{"compound": "BAs", "system": "Ge substituting for B in a sheet, 1 in 16", "method": "DFT (PBE)", "substitution energy [eV]": 0.7}